DFT results

formula  symmetry  case  method  remark  result
Zn3GeF8  Cm  CB electrons  HSE06 + SOC  -  Seebeck coefficient (1e+18 cm⁻³ doping, 300 K) -577 uV/K; Seebeck coefficient (1e+19 cm⁻³ doping, 300 K) -381 uV/K; Seebeck coefficient (1e+20 cm⁻³ doping, 300 K) -203 uV/K; Seebeck coefficient (1e+21 cm⁻³ doping, 300 K) -65 uV/K
MgGe(SO4)3  R3c  -  HSE06  -  electronic contribution to the dielectric constant 2.45; refractive index 1.56; double refraction 0.005; normal-incidence reflectance below the band gap 0.048; high-frequency polarizability α∞ 16.8 Å³ per formula unit
Cu3PSe3S  Cm  CB electrons  HSE06 + SOC  -  maximum PF/τ at room temperature with a Seebeck coefficient of at least 100 μV/K in magnitude 4.7 ×10¹⁰ W/(m K² s); maximum PF/τ at 600 K with a Seebeck coefficient of at least 100 μV/K in magnitude 17 ×10¹⁰ W/(m K² s)
CaSeO3  P21/c  -  r2SCAN  -  rms vibrational amplitude of O in the a direction at 298 K 0.114 Å; r.m.s. amplitude of vibration of oxygen parallel to the b axis at 298 K 0.102 Å; u_rms,∥c(O, 298 K) 0.108 Å
Ag3AuF8 (silver gold fluoride)  C222  -  r2SCAN  has imaginary modes; may be too low, without LO-TO splitting  maximum phonon wavenumber 599 cm-1
Li-Pt-In compound Li2PtIn  F-43m  -  r2SCAN  -  phonon energy at which the cumulative resistivity at 77 K reaches 50% of its total 6.2 meV
BaIn2Te2Se2  Cccm  600 K  r2SCAN+rVV10  -  κ_lat 0.73 W m⁻¹ K⁻¹; lattice thermal conductivity κ_pure of isotopically pure material 0.73 W m⁻¹ K⁻¹; lattice thermal conductivity including grain-boundary scattering (100 nm grains) 0.60 W m⁻¹ K⁻¹; lattice contribution to the thermal diffusivity 0.62 mm²/s; CV/V 1.18 MJ/(m³ K); heat-capacity-weighted phonon–phonon linewidth in per cent of frequency 5.1
ZnSiF6  R-3  -  r2SCAN  -  static k value 5.6
gamma2-CoZn13  -  -  r2SCAN  has imaginary modes; without LO-TO splitting  highest Γ-point phonon frequency 265 cm-1
ZnMn2SnO6 (zinc manganese tin oxide)  R3  300 K  r2SCAN+U  -  median mean free path Λ of thermal energy carriers 47 nm; median group velocity vg of the heat carriers 3.4 km/s; median τph (heat carriers) 11 ps
Al2SnO5 (aluminum tin oxide)  Cmcm  mobile holes (h⁺)  r2SCAN + SOC  -  maximum power factor divided by relaxation time at room temperature 31 ×10¹⁰ W/(m K² s); maximum power factor divided by relaxation time at 600 K 40 ×10¹⁰ W/(m K² s); maximum power factor divided by relaxation time at 900 K 41 ×10¹⁰ W/(m K² s)
Ca3BN3  P4/mmm  -  HSE06 + SOC  -  Seebeck coefficient at zero doping and 900 K with 1/τ(E) ∝ DOS(E) -684 uV/K
AgBiSCl2  Cmcm  -  r2SCAN  -  hull distance 0.0 meV/atom; atomization energy per atom 2.90 eV atom⁻¹; mass per unit volume 5.73 g/cm³; formation energy with SOC -0.690 eV atom⁻¹
ordered Sr0.5Ca0.5As  P-62m  mobile holes (h⁺)  r2SCAN + SOC  The undoped crystal's own electrons and holes change the coefficient by 10 μV/K or more up to 10¹⁸ per cm³ at 300 K, up to 10¹⁹ at 600 K and up to 10²⁰ at 900 K, and the second set's often at heavier doping and lower temperature too. Those values, of which some even have their sign reversed, hang on the gap, and on giving electrons and holes the same relaxation time. r2SCAN usually makes a gap too narrow. HSE06 gives these bands a gap of 0.57 eV  Seebeck coefficient (1e+18 cm⁻³ doping, 600 K) -195 uV/K; Seebeck coefficient (1e+19 cm⁻³ doping, 600 K) 38 uV/K; Seebeck coefficient (1e+20 cm⁻³ doping, 600 K) 155 uV/K; Seebeck coefficient (1e+21 cm⁻³ doping, 600 K) 59 uV/K
Ag4SiO4  P42/n  -  r2SCAN + SOC  The undoped crystal's own electrons and holes change the coefficient by 10 μV/K or more up to 10¹⁸ per cm³ at 900 K, and the second set's often at heavier doping and lower temperature too. Those values hang on the gap, and on giving electrons and holes the same relaxation time. r2SCAN usually makes a gap too narrow. HSE06 gives these bands a gap of 1.84 eV  intrinsic conductivity per unit relaxation time (σ/τ) at T = 600 K 0.00052 ×10¹⁸ per Ω m s; intrinsic conductivity per unit relaxation time (σ/τ) at T = 900 K 0.021 ×10¹⁸ per Ω m s
MgMoO4 (magnesium molybdenum oxide)  Cmcm  300 K  r2SCAN  -  cubic anharmonicity of the forces at classical thermal amplitudes as a percentage of the harmonic term 14; percent of heat-carrying phonon scattering due to four-phonon processes 6; percent of lattice heat conduction due to interband phonon tunneling 4
PbFCl-type NdSeF  -  CB electrons  r2SCAN + SOC  -  Seebeck coefficient (1e+18 cm⁻³ doping, 600 K) -480 uV/K; Seebeck coefficient (1e+19 cm⁻³ doping, 600 K) -285 uV/K; Seebeck coefficient (1e+20 cm⁻³ doping, 600 K) -114 uV/K
Ti(AsO4)F  C2/c  CB electrons  r2SCAN + SOC  -  Seebeck coefficient (1e+18 cm⁻³ doping, 300 K) -687 uV/K; Seebeck coefficient (1e+19 cm⁻³ doping, 300 K) -489 uV/K; Seebeck coefficient (1e+20 cm⁻³ doping, 300 K) -296 uV/K; Seebeck coefficient (1e+21 cm⁻³ doping, 300 K) -124 uV/K
UOF4  R3m  CB electrons  HSE06 + SOC  The electrons are so heavy that they may hop rather than move in bands, which the calculation assumes  maximum power factor divided by relaxation time at room temperature 2.0 ×10¹⁰ W/(m K² s); maximum power factor divided by relaxation time at 600 K 2.0 ×10¹⁰ W/(m K² s); maximum power factor divided by relaxation time at 900 K 1.9 ×10¹⁰ W/(m K² s)
TaRhSi (tantalum rhodium silicide)  Pnma  mobile holes (h⁺)  HSE06 + SOC  -  Seebeck coefficient (1e+18 cm⁻³ doping, 600 K) 7 uV/K; Seebeck coefficient (1e+19 cm⁻³ doping, 600 K) 7 uV/K; Seebeck coefficient (1e+20 cm⁻³ doping, 600 K) 8 uV/K; Seebeck coefficient (1e+21 cm⁻³ doping, 600 K) 12 uV/K
Ca3PCl3  Pm-3m  -  r2SCAN+rVV10  -  formation energy per atom -2.37 eV atom⁻¹
CaGa2Se2S2  Cccm  300 K  r2SCAN  -  lattice thermal conductivity κL of an individual 100 nm crystallite along the a axis 2.2 W m⁻¹ K⁻¹; κL along b in a single 100 nm grain 0.94 W m⁻¹ K⁻¹; lattice thermal conductivity along the c axis within a single 100 nm grain 0.74 W m⁻¹ K⁻¹
Zn2PN3  Cmc21  -  r2SCAN  -  pressure dependence ∂νi/∂P of the highest-frequency vibration 5.0 cm-1/GPa; Grüneisen parameter of the highest-frequency mode 0.99; minimum mode Grüneisen parameter for frequencies at or above 50 cm-1 0.4; elastic bulk modulus 196 GPa
AgCoS2  R-3m  -  HSE06 + SOC  -  relaxation-time-normalized electrical conductivity of the undoped crystal parallel to the a axis at 600 K 6.1e-05 ×10¹⁸ per Ω m s; relaxation-time-normalized electrical conductivity of the undoped crystal parallel to the a axis at 900 K 0.0068 ×10¹⁸ per Ω m s; ratio of c-axis electrical conductivity to relaxation time at 600 K without doping 5.9e-05 ×10¹⁸ per Ω m s; ratio of c-axis electrical conductivity to relaxation time at 900 K without doping 0.0061 ×10¹⁸ per Ω m s